{"formula": "Mn5Fe2Ni3", "sg": "P4/mmm, #123", "case": "(110) surface plane, film thickness 4.0 Å", "xc": "r²SCAN", "density of states within about 0.2 eV of the Fermi level [states/eV per atom]": 0.662, "spin polarisation near the Fermi level [%]": -35.05, "largest spin moment on one atom [μB]": 4.111}
{"formula": "Ti5P3", "sg": "P63/mcm", "case": "neutral H interstitial, 32-atom cell", "xc": "WC", "density of states within about 0.4 eV of the Fermi level [states/eV per atom]": 0.857}
{"formula": "Sc2H2ClBr3", "sg": "P3m1, #156", "case": "S_Br (site 3 of 3), on 1 of 12 sublattice sites", "xc": "r2SCAN+D3(BJ)", "lattice constant a [Å]": 3.559, "lattice constant c [Å]": 13.43, "mean distance from the doped site to its 6 nearest neighbours [Å]": 2.553, "change in volume per atom [%]": -1.034}
{"formula": "MgCu2O3", "sg": "Pmmn", "case": "C substituting for O (5-fold site), 8.33% C", "xc": "HSE06", "remark": "doubtful: the average over energy may be far from the value at the Fermi level itself, and can even change the other way", "density of states within about 0.4 eV of the Fermi level [states/eV per atom]": 0.139}
{"formula": "InAlAsSb", "sg": "R3m", "case": "Sn substituting for Sb (next to 1 Al and 3 In), 1 in 8", "xc": "HSE06", "remark": "doubtful: it includes the strain energy of another functional's geometry", "substitution energy [eV]": 0.91}
{"formula": "Ru2Rh3Pt4", "sg": "C2/m", "case": "(100) surface, 21.8 Å film", "xc": "BEEF-vdW", "density of states within about 0.2 eV of the Fermi level [states/eV per atom]": 1.437}
{"formula": "Ag8Sb", "sg": "I4/mmm", "case": "(100) surface, 17.4 Å film", "xc": "HSE06", "work function [eV]": 3.95}
{"formula": "TiPt3Se8", "sg": "P-3m1, #164", "case": "neutral F_i, calculated in a cell of 36 atoms", "xc": "r²SCAN", "density of states within about 0.4 eV of the Fermi level [states/eV per atom]": 0.161}